First-principles data

reaction Ni(PF3)* → Ni* + PF3* on Ni-terminated δ-Ni2Si(100) (axes b < a < c) precovered with 8.6 SiCl per nm², A = 1.05 nm²
functional: rev-vdW-DF2
remark: this method missed its lab check on clean surfaces' barriers; the layer has a lower arrangement that the search missed; the layer rearranges into a higher form than its reference, and a lower one may exist; it binds differently on the clean surface; the clean surface's value is doubtful
energy of the transition state less that on the clean surface, both relative to the gas: 1.04 eV

encounter complex of InF$_{3}$ and SiF$_{2}$ preceding the gas-phase insertion that yields In(SiF$_{3}$)F$_{2}$, spin singlet
functional: PBE0-D3(BJ)//ωB97X-D3(BJ)
remark: not checked against measurements
enthalpy at 298 K relative to the separated reactants: -110.6 kJ/mol

H-adsorbed rutile SnO$_{2}$(110), 14.0 H nm⁻², from the bare surface, reaction 1/2 H2(g) → H(surface), cell area 1.29 nm²
functional: r2SCAN+rVV10
remark: not checked against measurements; a rebuilt layer, which a real surface needn't reach; electrons probably enter the slab's conduction band, so it's sensitive to the cell and method; sensitive to the slab's thickness
mean reaction energy (from zero up to this coverage): -0.37 eV
mean reaction energy (from 9.3 per nm² up to this coverage): -0.01 eV

the reaction CH2C* + O* → CHC* + OH* on Rh(100)
functional: RPBE//rev-vdW-DF2
remark: not checked against measurements
reaction energy (each species adsorbed separately): -0.21 eV

Si0.5Ge0.5(100)-(2×1), with one Cl on each dimer atom, Cl atom (bonded to Si of the surface) of reacted ClF3 (split into Cl (on Si) and 3 × F (on Si)), coverage 0.82 per nm²
functional: r2SCAN ΔSCF on r2SCAN+rVV10 geometries
remark: one random arrangement of the alloy; other products may be lower
core-level Cl 2p3/2 binding energy (from the vacuum level of the adsorbate-free surface, calibrated to one measured line): 205.39 eV

amorphous In-Ga oxide (In:Ga = 1:2), Ga atom (bonded to 4 O; to 5 O without the defect; 2.49 Å from the defect) at interstitial H (charge -1; as a hydroxyl; nearest metals Ga at 2.3 Å, Ga at 2.5 Å, Ga at 2.5 Å, Ga at 2.6 Å and In at 3.0 Å)
functional: r2SCAN
remark: not checked against measurements; a learned potential made the glass; metals trap two of the electrons, and in HSE06 such forms are almost never as stable as charge +1; includes a lasting rearrangement of the glass; without the cell's charged background, about 0.2 eV higher per unit of positive charge; with the core hole its sign may differ
initial-state Ga 1s binding-energy shift (relative to its element's mean in the defect-free film): 0.19 eV
initial-state Ga 1s binding-energy shift (relative to the same atom without the defect): 0.24 eV

amorphous indium gallium zinc oxide with an atomic ratio of In:Ga:Zn = 1:4:1, O atom (neighbours Ga at 1.90 Å (which has 4 O), Zn at 1.99 Å (5 O), Ga at 2.00 Å (3 O); 2.53 Å from the defect) at an O vacancy (charge 0; the missing O was bonded to 3 Ga; nearest metals Ga at 2.2 Å, Ga at 2.3 Å, Ga at 2.3 Å, Zn at 2.8 Å and Ga at 3.1 Å)
functional: HSE06 ΔSCF on r2SCAN geometries
remark: not checked against measurements; a learned potential made the glass; includes a lasting rearrangement of the glass
core-level O 1s binding-energy shift (relative to its element's mean in the defect-free film): -0.66 eV

monoclinic ZrO$_{2}$, H–Cl complex (H$_{\mathrm{i}}$–Cl$_{\mathrm{O}}$), charge -1, spin 1/2, on the O site with 3 Zr at a mean 2.09 Å, about C1 symmetry, nucleus: Zr with 7 O at 2.05 to 2.28 Å, 3.17 Å from the atom with the most spin
functional: PBEsol on HSE06 geometries
remark: hardly checked against measurements for such a metal; the orbital term is left out, and may be large; the isotropic part lacks core polarization
axial ⁹¹Zr hyperfine coupling b (A∥ = a + 2b): -4.78 MHz

bilayer of GaSe-type Ga2SSe (S-Ga-Ga-Se from the bottom) on ZrS2 with its upper layer shifted 7/12 of the cell's long diagonal from AbC CaaC stacking, letters read from the bottom, capitals for anions, all layers strained to one lattice, AbC AbbA stacking at 1/3
functional: r2SCAN+rVV10
remark: not checked against measurements
energy relative to AbC AbbA stacking: 17.95 meV per unit cell
interlayer spacing between the facing atomic planes: 3.195 Å
electrostatic potential step (vacuum above minus below): 251.2 mV

Ti-doped polar orthorhombic HfO$_{2}$ (Pca2₁) with Ti on 12.5% of cation sites, ε$_{xx}$ = ε$_{yy}$ = +2% referred to the polar phase's (111) plane, this phase's own lowest-energy orientation, one SQS realization, Hf$_{28}$Ti$_{4}$O$_{64}$
functional: HSE06 on r2SCAN+rVV10 geometries
remark: not checked against measurements
highest filled level relative to the polar Pca21 film's (aligned at the anions): 0.00 eV
lowest empty level relative to the polar Pca21 film's (aligned at the anions): 0.00 eV

rearranged form of amorphous Si3N4 with F and NH, one impact of a neutral 50 eV Ar atom, incident at 55° from the normal, on a line that passes 0.90 Å from H 0.7 Å above the top and 0.89 Å from N at the top, slab at 0 K
functional: r2SCAN molecular dynamics
remark: one trajectory, not a mean; a learned potential made the glass
greatest recoil energy of any of the slab's N atoms: 11.81 eV
greatest recoil energy of any of the slab's F atoms: 3.10 eV
greatest recoil energy of any of the slab's H atoms: 2.32 eV

Ta2N (P-31m), Be on N's site, the lowest of the inequivalent sites, rich limits set by the pure elements or spontaneous vacancies, ignoring other compounds
functional: r2SCAN
remark: not checked against measurements
solution energy (Ta-rich, Be from bulk Be): 0.79 eV
solution energy (N-rich, Be from bulk Be): 3.88 eV

bare Co(0001) substrate, ordered monolayer of the carboxylic acid C19H38O2 (R-COOH → RCOO* + ½ H2, R = octadecyl)
functional: BEEF-vdW on rev-vdW-DF2 geometries
remark: not checked against measurements; a small difference, which magnifies errors
reaction energy per added molecule (on going from 3.81 to 4.76 per nm², negative if favourable): -1.3 eV
reaction energy per added molecule (on going from 4.76 to 5.44 per nm², negative if favourable): -0.4 eV

NiF$_{2}$(110), reaction Ni* + F* + HBr(g) → NiBr* + HF(g) at a top Ni atom (originally bonded to 5 F), cell area 1.20 nm²
functional: r2SCAN+rVV10
remark: not checked against measurements; a state may be metastable
reaction energy of the ligand's uptake: 0.01 eV

indium gallium oxide (amorphous, 2 In per 1 Ga), random O atom, non-defective
functional: LAK with a full core hole on r2SCAN geometries
remark: such values missed their lab check; a learned potential made the glass
centroid of the O K-edge absorption (over 528 to 548 eV, with 1 eV broadening, calibrated to ZnO's measured peak, mean over the 12 sites where it's bonded to 4 In): 538.28 eV
centroid of the O K-edge absorption (over 528 to 548 eV, with 1 eV broadening, calibrated to ZnO's measured peak, mean over the 6 sites where it's bonded to 1 In and 2 Ga): 538.66 eV

adsorbate-free Cu(100), C atom (bonded to 3 H and Si; one of 3 alike) of intact adsorbed SiMe3Cl, adsorbate coverage of 0.99 per nm²
functional: r2SCAN ΔSCF on r2SCAN+rVV10 geometries
remark: not checked against measurements
initial-state part of the C 1s shift (relative to C bonded to 3 H and Si in gaseous SiMe3Cl, after adding the adsorbate-free surface's work function): 0.88 eV

amorphous indium gallium zinc oxide with an atomic ratio of In:Ga:Zn = 1:3:2, O atom (bonded to 1 Ga and 2 Zn at 1.82 to 1.99 Å) (the higher in coupling of 2 such), no defects, quench #6
functional: HSE06 on r2SCAN geometries
remark: such values missed their lab check; a learned potential made the glass
quadrupole coupling C_Q of ¹⁷O: 4.53 MHz

Al,Ta co-doped antipolar orthorhombic Pbca Hf$_{0.5}$Zr$_{0.5}$O$_{2}$ with 6.25% Al and 6.25% Ta on the cation sites, ε$_{xx}$ = ε$_{yy}$ = 0% referred to the polar phase's (001) plane, this phase's own lowest-energy orientation, one SQS realization, Hf$_{14}$Zr$_{14}$Al$_{2}$Ta$_{2}$O$_{64}$
functional: r2SCAN+rVV10
remark: not checked against measurements
theoretical band gap (counting any defect levels): 4.1 eV

S-covered Si(100) at 10.2 S atoms/nm², starting from the clean p(2×2) buckled-dimer surface, removal of one surface atom as SiS(g), cell area 1.18 nm²
functional: HSE06//r2SCAN+rVV10
remark: not checked against measurements; a rebuilt layer, which a real surface needn't reach; an upper bound
removal energy (at the easiest site found, with any ligands taken from the surface): 3.41 eV

hexagonal BN, vacancy–C complex (V$_{\mathrm{B}}$–C$_{\mathrm{B}}$), at the measured lattice, charge -1, spin 1/2, about Cs symmetry, nucleus: B with 3 N at 1.39 to 1.50 Å, 1.39 Å from the atom with the most spin
functional: PBEsol on HSE06 geometries
isotropic ¹¹B hyperfine coupling a: 6.41 MHz
axial ¹¹B hyperfine coupling b (A∥ = a + 2b): 5.01 MHz
quadrupole coupling eQVzz/h of ¹¹B: 3.00 MHz
net spin on the atom (in its Voronoi cell): 0.012 electrons

indium gallium oxide (amorphous, 1 In per 5 Ga), Ga atom (bonded to 5 O; 3.04 Å from the defect) at interstitial H (charge +1; as a hydroxyl; nearest metals Ga at 2.4 Å, Ga at 2.5 Å, Ga at 2.6 Å, Ga at 3.0 Å and Ga at 3.4 Å)
functional: r2SCAN
remark: not checked against measurements; a learned potential made the glass; without the cell's charged background, about 0.2 eV higher per unit of positive charge; with the core hole its sign may differ
initial-state Ga 1s binding-energy shift (relative to its element's mean in the defect-free film): -0.06 eV
initial-state Ga 1s binding-energy shift (relative to the same atom without the defect): 0.03 eV

adsorbate-free Ir(111), surface Ir atom (bonded to H and 9 Ir, and to Si of the adsorbate; 0.1 Å above the adsorbate-free surface's top heavy atom; one of 2 alike) beside reacted SiH2(NMe2)2 (split into C4H12N2Si (on Ir) and 2 × H (on Ir)), adsorbate coverage of 0.98 per nm²
functional: PBEsol ΔSCF on r2SCAN+rVV10 geometries
remark: its lab check passed, but had no case like this; other products may be lower
core-level Ir 4f7/2 binding energy (from the Fermi level, calibrated to one measured line): 60.49 eV
core-level Ir 4f7/2 binding-energy shift (relative to the substrate's own line): -0.32 eV

bare amorphous Al2O3, surface Al atom (bonded to 3 O, and to Cl of the adsorbate; 0.1 Å below the adsorbate-free surface's top heavy atom) beside reacted SiMe3Cl (split into C3H9Si (on O) and Cl (on Al)), coverage 0.90 per nm²
functional: HSE06 ΔSCF on r2SCAN+rVV10 geometries
remark: its lab check passed, but had no case like this; one small patch, and a learned potential made the glass; its calibration, in a metal, may not carry over; other products may be lower
core-level Al 2p3/2 binding energy (from the vacuum level of the adsorbate-free surface, calibrated to one measured line): 80.00 eV

H-covered AlN(0001)-2×2 with N adatoms, reaction B(C2H5)3(g) + H* → B(C2H5)2* + C2H6(g) (exchange with a surface group; the molecule's C atom bonds to the surface group's H atom, and the rest of the molecule stays on the surface) at a surface N adatom, simulation cell of area 1.00 nm²
functional: r2SCAN+rVV10
zero-point correction to the activation barrier (from an intermediate): -0.14 eV
zero-point correction to the transition-state energy (relative to the separated reactants): -0.13 eV
zero-point correction to the reaction energy (from the separated reactants to the separated products): -0.04 eV